DFT results

| Formula | Space group | System | Method | Remark | Result |
|---|---|---|---|---|---|
| Ti2SiMoC4 | C2/m | - | DFT-PBEsol | - | volume 9.6 Å³ per atom |
| orthorhombic Ge2 Nb1 Ru4 Si2 Zr2 | Immm | - | r²SCAN+D3(BJ) | - | density of states within about 0.4 eV of the Fermi level 0.507 states/eV per atom |
| monoclinic C5H3Cl2HgI2P | C2/c | - | DFT (LDA) | - | formation energy -0.14 eV per atom |
| monoclinic C1 Cl3 F3 Si1 | C2/m | at p = 3 GPa | HSE06+D3 | - | theoretical band gap 7.73 eV |
| AgCdHgBSe4 | I-4 | - | DFT-PBEsol | - | volume 23.4 Å³ per atom |
| trigonal Be1 Hg2 S1 Se2 | P3m1 | - | DFT-HSE06 | - | theoretical band gap 0.00 eV |
| rhombohedral Al5 Mo1 | R32 | - | EAM (force field) | doubtful: it relaxed to a cell whose proportions differ from the given one's by over 8% | shear modulus (Hill average) 20.38 GPa; Young's modulus (Hill average) 55.85 GPa; elastic constant C11 104.2 GPa; elastic constant C12 59.43 GPa; elastic constant C13 45.64 GPa; elastic constant C33 137.0 GPa |
| orthorhombic Ga1 Mo1 Pt1 | Cmmm | - | DFT-r2SCAN | - | density of states within about 0.2 eV of the Fermi level 0.527 states/eV per atom |
| tetragonal Pt1 Sn3 Sr1 | I4mm | same cell size and shape as SrPtGe3 | LAK | - | density of states within about 0.2 eV of the Fermi level 0.251 states/eV per atom |
| tetragonal Al1 B4 N5 | I-4m2 | - | GFN1-xTB (tight binding) | without LO-TO splitting | highest zone-center phonon 1091 cm⁻¹ |
| orthorhombic Co5 Ge6 Ni1 Zr1 | Cmm2 | (010) biaxial strain, ε∥ = +2%, ε⊥ = 0 | MACE-MPA-0 (machine-learned potential) | - | energy relative to the unstrained cell 13.44 meV/atom; mean in-plane stress, positive in tension 7.530 GPa |
| Ti5In4Al | P4/mmm | - | MACE-MPA-0 (machine-learned potential) | - | formation energy -0.21 eV per atom |
| Ca4Zr3O10 | I4/mmm | - | AM05 | doubtful: it includes the strain energy of another functional's geometry | formation energy -3.20 eV per atom |
| tetragonal Cu1 Fe1 Ga2 Ir2 Ti2 | P-4m2 | P-4m2 ordered phase, 67% dissimilar pairs | optPBE-vdW | doubtful | spin polarisation near the Fermi level 18.79 %; largest spin moment on one atom 1.155 μB |
| Ti2Cr2N3 | I4/mmm | - | SOGGA | - | density of states within about 0.2 eV of the Fermi level 0.568 states/eV per atom |
| tetragonal Cs1 Na2 Se4 V1 | I-42m | - | DFT-r2SCAN | - | electron effective mass 1.09 electron masses |
| rhombohedral ordered Hg0.2Mg0.8S0.2Se0.8 | R3m | - | DFT-HSE06 | - | theoretical smallest direct gap 1.751 eV |
| TlVF6 | R-3 | - | DFT-r2SCAN | without LO-TO splitting | highest zone-center phonon 663 cm⁻¹ |
| orthorhombic Ca3 N1 P2 Y1 | Immm | - | r²SCAN+rVV10 | - | hole mass (harmonic mean over directions) 0.305 m_e |
| monoclinic Cd1 Cu2 Se1 Sn1 Te3 | Cm | uniaxial ε_[100] = -3%, ε⊥ = 0 | DFT (LDA) | - | density of states within about 0.2 eV of the Fermi level 0.056 states/eV per atom |
| monoclinic F2 H18 N2 Pd1 Sn6 | C2/m | at p = 1.5 GPa | optB88-vdW | - | theoretical smallest direct gap 2.067 eV |
| tetragonal Co2 Fe5 Ni1 Pt2 | P4mm | (100) biaxial strain, ε∥ = +2.4%, ε⊥ = 0 | DFT-PBEsol | - | mean distance to the nearest neighbour 2.535 Å; shortest distance from Ni to its first shell of neighbours 2.507 Å; longest distance from Ni to its first shell of neighbours 2.747 Å |
| monoclinic Fe1 P4 Ru1 | P2/m | - | DFT-PBEsol | - | bulk modulus 202 GPa |
| orthorhombic Co2 Ni1 Ru3 Ti1 W1 | I212121 | at p = 2 GPa | DFT-r2SCAN | - | volume 12.7 Å³ per atom |